DFT results

When substitutional Zn on the Zr site at a prismatic ⟨a⟩ edge dislocation in Zr [No. 194] (b = 1/3⟨11-20⟩, line direction [0001], slip plane (1-100), one defect per 10.2 Å of dislocation line) is calculated with r²SCAN on PBEsol geometries (remark: this method missed its lab check in other metals), the defect–dislocation binding energy, positive for attraction is 0.71 eV.

We ran HSE06 on r²SCAN geometries on Mn_In substitutional defect at a 90° Shockley partial with In core in InP [No. 216] (Burgers vector 1/6⟨112⟩, line along ⟨110⟩, glide plane (111), core structure: glide set, with the double-period reconstruction, one defect per 16.7 Å of line) (remark: the same calculation in r2SCAN missed its lab check in Si) and found that its defect–dislocation interaction energy at defect charge q = 0, with attraction counted as positive is 0.83 eV.

We ran RPBE on PBEsol geometries on Cl_i at the ⟨100⟩ edge dislocation in W [No. 229] (b = ⟨100⟩, line direction ⟨011⟩, slip plane (011), defect spacing of 8.9 Å along the line) (remark: the same calculation in r2SCAN missed its lab check) and found that its defect–dislocation binding energy, positive for attraction is 7.53 eV.

When interstitial Ni at the As core of the Frank partial of vacancy type in GaAs [F-43m] (Burgers vector 1/3⟨111⟩, line along ⟨110⟩, fault plane (111), lowest core structure found, one defect per 16.0 Å of line) is calculated with HSE06 on r²SCAN geometries (remark: the same calculation in r2SCAN missed its lab check in Si; the clean core has a lower form, which was corrected for; includes the potential of a charged line, which depends on the cell), the defect–dislocation binding energy at midgap EF, q = +1 at the core and q = 0 in the bulk, positive for attraction is 1.29 eV and the defect–dislocation interaction energy at defect charge q = +1, with attraction counted as positive is 1.37 eV.

We ran HSE06 on r²SCAN geometries on carbon on the phosphorus sublattice at the Ga-core 30° Shockley partial dislocation in GaP [No. 216] (Burgers vector 1/6⟨112⟩, line along ⟨110⟩, glide plane (111), core structure: glide set, with its core atoms paired along the line, one defect per 15.4 Å of line) (remark: the same calculation in r2SCAN missed its lab check in Si; includes the potential of a charged line, which depends on the cell) and found that its defect–dislocation interaction energy at defect charge q = -1, with attraction counted as positive is 0.09 eV.

When hydrogen interstitial at the Al-core 30-degree Shockley partial in AlSb [No. 216] (Burgers vector 1/6⟨112⟩, line along ⟨110⟩, glide plane (111), core structure: glide set, with its core atoms paired along the line, one defect per 17.5 Å of line) is calculated with DFT-r2SCAN (remark: this method missed its lab check in Si; includes the potential of a charged line, which depends on the cell), the defect–dislocation binding energy at midgap EF, q = +1 at the core and q = -1 in the bulk, positive for attraction is 1.25 eV, the defect–dislocation interaction energy at defect charge q = +1, with attraction counted as positive is 1.81 eV and the defect–dislocation interaction energy at defect charge q = -1, with attraction counted as positive is 0.14 eV.

We ran HSE06 on r²SCAN geometries on substitutional Ge on the Si site at the C core of the Lomer edge dislocation in SiC [No. 216] (Burgers vector 1/2⟨110⟩, line along ⟨110⟩, glide plane (001), core structure: 5/7 ring, one defect per 12.3 Å of line) (remark: the same calculation in r2SCAN missed its lab check in Si; the crystal between the cell's cores is strongly sheared) and found that its Eb to the dislocation (Eb > 0 attractive), EF − E_VBM = 0.34 eV is 0.60 eV and its Eb to the dislocation (Eb > 0 attractive), EF − E_VBM = 2.18 eV is 0.60 eV.

We ran DFT-PBEsol on Ag-site Fe impurity at the edge dislocation (b = 1/2⟨110⟩) in Ag [No. 225] (slip vector 1/2⟨110⟩ on (111), line sense along ⟨112⟩, one defect per 9.9 Å of dislocation length) (remark: the same calculation in r2SCAN missed its lab check) and found that its defect–dislocation binding energy, positive for attraction is 0.07 eV.

We ran dielectric-dependent r²SCAN hybrid on r²SCAN geometries on arsenic on the silicon site at the undissociated 60° dislocation in Si [No. 227] (Burgers vector 1/2⟨110⟩, line along ⟨110⟩, glide plane (111), core structure: glide set, with a 5/7 ring and its core atoms paired along the line, one defect per 15.4 Å of line) (remark: the same calculation in r2SCAN missed its lab check) and found that its defect–dislocation interaction energy at defect charge q = +1, with attraction counted as positive is 0.29 eV.

We ran dielectric-dependent r²SCAN hybrid on r²SCAN geometries on Te on Sb's site at the Ga core of the 90° Shockley partial in GaSb [F-43m] (Burgers vector 1/6⟨112⟩, line along ⟨110⟩, glide plane (111), core structure: glide set, with the double-period reconstruction, one defect per 17.3 Å of line) (remark: the same calculation in r2SCAN missed its lab check in Si; includes the potential of a charged line, which depends on the cell; an electronic state is unsure) and found that its defect–dislocation interaction energy at defect charge q = +1, with attraction counted as positive is 0.47 eV.

We ran HSE06 on r²SCAN geometries on As on Ge's site at the Lomer edge dislocation in Ge [Fd-3m] (Burgers vector 1/2⟨110⟩, line along ⟨110⟩, glide plane (001), core structure: 5/7 ring, one defect per 16.1 Å of line) (remark: the same calculation in r2SCAN missed its lab check in Si; an electronic state is unsure; the crystal between the cell's cores is strongly sheared) and found that its Eb to the dislocation (Eb > 0 attractive), EF − E_VBM = 0.05 eV is 0.47 eV and its Eb to the dislocation (Eb > 0 attractive), EF − E_VBM = 0.14 eV is 0.47 eV.

When He_i at the 1/2⟨110⟩ 60° dislocation in Cu [No. 225] (slip vector 1/2⟨110⟩ on (111), line sense along ⟨110⟩, one defect per 7.6 Å of dislocation length) is calculated with RPBE on PBEsol geometries (remark: the same calculation in r2SCAN missed its lab check), the defect–dislocation binding energy, positive for attraction is 0.88 eV.